Simulation summary

1. tetragonal intermetallic Sc2FeIn (110) surface (P4/mmm), 9.0 Å thick: PBEsol (remark: doubtful) specific surface energy 1.64 J/m2
2. HfZrN2 (P-6m2), Ta substituting for Zr, 1 in 9: r²SCAN ΔE_sub 1.46 eV
3. monoclinic intermetallic ScAu8Ga2 (C2/m): PBEsol Debye temperature (elastic) 163.4 K
4. FeCo6P4 (P-6m2), neutral P vacancy (6-fold site), 33-atom cell, from the pure elements: PBEsol (remark: not the ground state) defect formation enthalpy ΔH_f 2.94 eV
5. tetragonal Zr2PtPdCu2In2 (P-4m2), neutral In antisite on the Pd site, 32-atom cell, μ_i = μ_i(pure element): optB88-vdW (remark: doubtful: it includes the strain energy of another functional's geometry) defect formation enthalpy ΔH_f 2.26 eV
6. rhombohedral potassium iridium sulfide (KIrS2) (R-3m), (11-20) face, 7.4 Å thick: HSE06 calculated direct gap E_g,dir 1.413 eV
7. rhombohedral magnesium iridium zinc oxide (MgIrZn2O6) (R3), neutral Li at an interstitial site, 40-atom supercell: r²SCAN largest host-atom relaxation distance 0.624 Å
8. Al4P3N (Pm-3m): PET-OMAD-S (machine-learned potential) (remark: doubtful: the cell and its end members may not have kept one structure) alloy formation enthalpy from the Fm-3m parent compounds AlN and AlP 396.5 meV/atom
9. orthorhombic intermetallic Pd2Bi (110) surface (Cmc21), 10.1 Å thick: HSE06 calculated band gap E_g 0.00 eV; vs experiment: bulk Pd2Bi (B8_1, P63/mmc): band gap 0 eV (a metal, no gap)
10. hexagonal titanium niobium gallium antimonide (Ti7Nb3Ga3Sb3) (P-62m), neutral Ga antisite on the Sb site, 32-atom cell, μ_i = μ_i(pure element): MS0 (remark: doubtful: it includes the strain energy of another functional's geometry) defect formation enthalpy ΔH_f 0.14 eV
11. monoclinic LaYSi2O7 (C2): PBEsol orientationally averaged electronic relative permittivity ε_r,∞ 3.371, polarization-averaged long-wavelength refractive index 1.836
12. intermetallic MgZrNi2, thin film exposing the (110) face, about 9 Å thick, with zinc in place of the outermost magnesium: r²SCAN electronic DOS in a window of about ±0.2 eV centered on the Fermi energy 0.679 states/eV per atom